crystal  symmetry  case  theory  work function φ [eV]
CsCl-type PdLi(3 1 0) surface  -  -  r²SCAN  3.6
Ti8Al7MnN16(3 1 2) surface  P-1  -  r²SCAN  2.8
Y2Co7  R-3m  (0001) surface  r²SCAN  2.8
Au2Ca5(3 1 2) surface  C2/c  -  r²SCAN  2.9
Hf2Ta2Al3  P6/mmm  (11-23) surface  r²SCAN  4.0
Ni5B2(3 1 -1) surface  C2/c  no spin  GGA-PBEsol  4.8
ZrRh3B  Pm-3m  (100) surface  r²SCAN+rVV10  3.7
Hf4ON  P2/m  (101) surface  r²SCAN+rVV10  3.6
Au2Mg4Ca(1 1 1) surface  P42/mnm  -  r²SCAN  3.3
Bi3In5(1 1 4) surface  I4/mcm  -  RPBE  3.9
Mn3As2  C2/m  (001) surface  r²SCAN  3.5
Al2Ta3N(5 2 0) surface  P4132  -  r²SCAN+rVV10  4.0